Calculated properties

With r2SCAN on r2SCAN+rVV10 geometries, we obtain for a surface F atom (bonded to Hf; 1.8 Å below the adsorbate-free surface's top heavy atom) beside intact adsorbed ZnEt2 on a-HfO₂ (6.7 F/nm²) (coverage 0.84 per nm²) (remark: one small patch, and a learned potential made the glass; the surface is metastable, as it has a lower form; a bond of the surface opens) a Bader charge of F (ground state) of -0.75 e and a Bader charge of F (with the core hole, counting its charge) of -0.01 e.